According to RPBE, tetragonal ordered Sc₀.₅Al₀.₅N (P4/nmm, tetragonal) (+0.8% biaxial strain in the (001) plane) has a V/N of 10.5 Å³ per atom.
According to r2SCAN+rVV10, chalcopyrite AgGaTe₂ has a m_h* (harmonic average over directions) of 0.154 m_e.
At the PET-OMAD-S (machine-learned potential) level, CdZnO2 (R3m) (remark: without LO-TO splitting) shows a top zone-centre optical mode of 538 cm-1.
At the PET-OMAD-S (machine-learned potential) level, cubic ZrPtGe (F-43m, cubic) (remark: without LO-TO splitting) shows a top zone-centre optical mode of 211 cm-1.
According to DFT-PBEsol, orthorhombic ordered Ge₀.₅Si₀.₅O₂ (Cmmm, orthorhombic) has a V/N of 8.6 Å³ per atom.
According to DFT-PBEsol, tetragonal Zr₂NbCN₂ (I4mm, tetragonal) has a (ρλ)_ab of 7.040 10⁻¹⁶ Ω m², a ρ × λ parallel to the c axis of 20.04 10⁻¹⁶ Ω m², an isotropic Poisson ratio (VRH) of 0.245, a longitudinal wave speed c_L in a polycrystal of 8.158 km s⁻¹, a transverse sound velocity v_t of the polycrystalline aggregate of 4.742 km s⁻¹ and an elastic Debye temperature θ_D of 691.3 K.
According to DFT-PBEsol, calcite-type ZnCO₃ has an average electron effective mass of 0.68 m_e.
At the DFT-PBEsol level, CrB-type CaSi (Cmcm, orthorhombic) (at 4 GPa) shows an electron-phonon coupling strength λ of 0.243 and an electron mean free path λ (300 K) of 9.000 nm.